Crystal, Space group, Method, Hill shear modulus [GPa], VRH Young's modulus [GPa], C11 [GPa], C12 [GPa], C13 [GPa], C33 [GPa]
In₂GaSb₃, P3m1, PET-MAD-S 1.6 (machine-learned potential), 23.30, 59.47, 78.70, 27.96, 24.52, 87.11